First-principles data

We ran HSE06 on C on Ga's site with added H near the interface of SiO2 on the polar faces of GaN (3.7 Å into the GaN from interface 1, the Ga face, (0001), of GaN against SiO2) (remark: one site in one model; a metastable level; the passivant doesn't stay bonded at the defect; this method missed its lab check) and found that its defect transition level (+2/+1) above E_V of GaN is 2.12 eV and its defect transition level (+1/0) above E_V of GaN is 1.58 eV. We ran r²SCAN on nitrogen vacancy (V_N) in the vicinity of the HfO2/GaN(0001) interface (6.2 Å into the GaN from interface 2 (N-face (000-1) GaN against HfO2), site bonded to 4 Ga) (remark: one site in one model; a metastable level in HSE06; the same calculation in HSE06 missed its lab check) and found that its defect transition level (+3/+2) above E_V of GaN is 0.06 eV. We ran HISS on interstitial H at the interfaces of Si3N4 on both polar surfaces of GaN (2.3 Å inside GaN from interface 1, where its (0001) Ga face meets Si3N4, bonds to 1 N in charge state +1 and to 2 Ga in charge state -1) (remark: one site in one model; the same calculation in HSE06 missed its lab check) and found that its defect transition level (+1/-1) above E_V of GaN is 3.30 eV. We ran TASK on an N vacancy with added H and F near the interface of Al2O3 on GaN(0001) (1.5 Å from the Al2O3/Ga-face GaN(0001) interface (interface 1), on the GaN side) (remark: one site in one model; one charge is only metastable; the same calculation in HSE06 missed its lab check) and found that its defect transition level (+1/0) above E_V of GaN is 3.21 eV and its defect transition level (-1/-2) above E_V of GaN is 3.65 eV. We ran HSE06 on gallium vacancy near the heterointerface of pseudomorphic Al0.25Ga0.75N grown on GaN(0001) (3.6 Å into the GaN from interface 1 (Ga-face (0001) GaN against Al0.25Ga0.75N), site bonded to 4 N) (remark: one site in one model; this method missed its lab check) and found that its defect transition level (0/-1) above E_V of GaN is 1.39 eV, its CTL (0/-1) depth below the GaN CBM is 1.82 eV, its defect transition level (0/-1) above E_V of Al0.25Ga0.75N is 1.64 eV, its CTL (0/-1) depth below the Al0.25Ga0.75N CBM is 2.08 eV, its defect transition level (-1/-2) above E_V of GaN is 1.81 eV and its CTL (-1/-2) depth below the GaN CBM is 1.40 eV. We ran HISS on interstitial O near the Al2SiO5/GaN(0001) interface (3.1 Å into the amorphous Al2SiO5 from interface 2, the N face, (000-1), of GaN against Al2SiO5, bonded to 1 Al + 1 O at charge +1, bonded to 1 Al + 1 Si at charge -2) (remark: one site in one model; a metastable level in HSE06; includes a wider rearrangement of the stack; the defect moves or rebonds away from this site; the same calculation in HSE06 missed its lab check) and found that its defect transition level (-1/-2) above E_V of GaN is 2.16 eV. We ran TASK on an N vacancy near the interface of Al0.5Ga0.5N strained in-plane to the GaN(0001) lattice (6.0 Å deep in Al0.5Ga0.5N, from interface 1 (Ga-polar (0001) GaN against Al0.5Ga0.5N), coordinated by 2 Al and 2 Ga) (remark: one site in one model; one charge is only metastable; the same calculation in HSE06 missed its lab check) and found that its defect transition level (0/-1) above E_V of GaN is 3.30 eV.